DD-RSH-CAM gives Zr on the Bi site in tellurobismuthite (Bi2Te3) a nearest-neighbour Zr–Te distance, charge state +1 of 2.90 Å and a Zr off-site displacement, q = +1 of 0.23 Å.